Computed values

According to scalar-relativistic PBE0, an isolated pair of neutral Lu and Ir atoms (lowest electronic state found, relative to the separate atoms) (remark: not checked against measurements) has an interaction energy at a separation of 0.45 Å of 7242.8 eV, an interaction energy at a separation of 0.5 Å of 5089.0 eV, an interaction energy at a separation of 0.6 Å of 2575.1 eV, an interaction energy at a separation of 0.7 Å of 1386.8 eV, an interaction energy at a separation of 0.8 Å of 781.4 eV and an interaction energy at a separation of 0.9 Å of 451.1 eV.

According to scalar-relativistic Hartree-Fock, a pair of neutral F and Cl atoms in vacuum (lowest electronic state found, relative to the separate atoms) (remark: not checked against measurements) has an interaction energy at a separation of 0.1 Å of 11330.6 eV, an interaction energy at a separation of 0.125 Å of 7958.5 eV, an interaction energy at a separation of 0.15 Å of 5878.3 eV, an interaction energy at a separation of 0.2 Å of 3484.9 eV, an interaction energy at a separation of 0.25 Å of 2196.8 eV and an interaction energy at a separation of 0.3 Å of 1454.5 eV.